Simulation summary

compound & symmetry & system & functional & remark & result \\
\hline
GeSiO4 & I-4 & - & DFT-r2SCAN & - & largest squared coupling factor of the longitudinal thickness mode 1.3 %; largest d$_{33}$ over all crystal orientations 3.8 pC/N; highest longitudinal piezoelectric stress constant 0.18 C/m2; largest thin-film transverse piezoelectric coefficient e31,f 0.34 C/m2; maximum longitudinal piezoelectric voltage coefficient 96.8 mV m/N; highest thin-film figure of merit for energy harvesting (e31,f²/ε) 2.7 GPa \\
RhCuAl3 & P3m1 & spin-orbit: if heavy & DFT-r2SCAN & - & r2SCAN electron-phonon resistivity at 300 K in the lowest-resistivity direction, including any SOC correction 12.86 uOhm cm; resistivity anisotropy ρ$_{max}$/ρ$_{min}$ (r2SCAN, with any spin-orbit correction) 1.28; phonon-limited resistivity at 77 K from the Ziman formula (r2SCAN, including any spin-orbit correction) 1.57 uOhm cm; r2SCAN phonon-limited temperature coefficient of resistivity α at 300 K with any correction for spin-orbit coupling 0.396 % per K; electron Drude lifetime τ$_D$ at T = 300 K from r2SCAN, with spin–orbit correction if any 24.8 fs; plasma energy ħω_p (r2SCAN) 3.62 eV \\
Cu$_3$Po$_4$Ta & Fmm2 & temperature: 300 & Boltzmann equation in PET-MAD, on a structure that the potential relaxed and DFT didn't & - & Tr(κ$_L$)/3 at 300 K (BTE, ML interatomic potential) 1.33 W m-1 K-1; lattice thermal conductivity along the most conductive direction at 300 K from the Boltzmann transport equation with a machine-learned potential 1.65 W m-1 K-1; smallest principal value of the MLIP-based BTE lattice thermal conductivity tensor at 300 K 1.02 W m-1 K-1; max/min LTC anisotropy at 300 K (MLIP-BTE) 1.61; mean phonon thermal conductivity κ$_{ph}$ at 300 K for isotopically pure material (Boltzmann transport, machine-learned force field) 1.33 W m-1 K-1; mode-averaged relative phonon linewidth ⟨Γ/ω⟩ (MLFF + BTE, 300 K) 2.06 % \\
C6CaK6N12NaSc & P2/m, #10 & - & DFT-r2SCAN & - & net magnetization 0.0 μB per atom \\
BiLi$_5$Sn$_2$ & P4/nmm & wavelength: 1550, thickness: 10 & r2SCAN, for the best-conducting or the mean polarisation & above a zero of ε1 at 3.08 eV that is too damped to count & energy of the first plasmon for the polarisation of highest conductivity or averaged over polarisations 12.77 eV \\
AlCu$_7$Zn$_2$ & Cmmm & - & DFT-r2SCAN & - & 300 K resistivity of 8-nm-wide square nanowires from r2SCAN, corrected for spin-orbit interaction where applicable 12.7 uOhm cm; electron Drude lifetime τ$_D$ at T = 300 K from r2SCAN, with spin–orbit correction if any 16.5 fs; phonon-limited resistivity at 77 K from the Ziman formula (r2SCAN, including any spin-orbit correction) 0.69 uOhm cm; ħω_p (r2SCAN, incl. any SOC correction) 8.45 eV; r2SCAN phonon-limited temperature coefficient of resistivity α at 300 K with any correction for spin-orbit coupling 0.359 % per K; resistivity anisotropy ρ$_{max}$/ρ$_{min}$ (r2SCAN, with any spin-orbit correction) 1.31 \\
type-I clathrate Ba$_4$Cu$_3$Si$_{20}$ & - & - & DFT-r2SCAN & - & formation enthalpy -0.2 eV atom⁻¹ \\
Ag$_2$GeMgTe$_4$ & I-42m & temperature: 300, bands: hse06, carriers: holes, doping: 19 & r2SCAN's bands fitted to HSE06's (with spin-orbit coupling) & - & E$_{CBM}$ − E$_{VBM}$ of the bands used (HSE06+SOC) 0.60 eV \\
(100) O$_2$SnZn surface & P2$_1$/c & - & DFT-r2SCAN & - & ionization potential (IP) 5.6 eV \\
TiTa3 & R3m & - & DFT-r2SCAN & - & D$_{calc}$ 13.77 g/cm3; ΔE vs. competing phases 42 meV atom⁻¹; cohesive energy (E$_{coh}$) 7.10 eV atom⁻¹; total DOS at the Fermi energy 1.25 per eV per atom \\
F$_3$KOTi & Ama2 & - & r2SCANh & - & static k value 7 \\
O$_9$Ti$_3$Y$_2$ & P2$_1$/c & - & DFT-r2SCAN & - & bulk modulus K 183 GPa \\